F₆Fr₂GaNa (Fm3̄m) was studied in LDA+SOC, where its volume equals 15.9 Å³/atom.
CuHf₄Pt (P4/mmm) was studied in r²SCAN, where its volume equals 19.0 Å³/atom.
AsGa₆N₂P₃ (P3m1) ((0001) biaxial strain, ε = +3%) was studied in r²SCAN-L, where its volume equals 18.5 Å³/atom.
Within PET-OMat-S (machine-learned potential), P₄ReTaW₂ (P6̄m2) is found to have a volume of 14.8 Å³/atom.
ordered CuGa₀.₅In₁.₅ (P4̄m2) was studied in GAM, where its volume equals 21.9 Å³/atom.
Pd₄RuTi₃ (P4/mmm) was studied in GGA-PBEsol, where its volume equals 14.7 Å³/atom.
Within SevenNet-l3i5 (machine-learned potential), Rh₃Ti₂W (P4/mmm) is found to have a volume of 15.0 Å³/atom.
Within GGA-PBEsol, Au₂BaTe₂ (I4/mmm) is found to have a volume of 27.2 Å³/atom.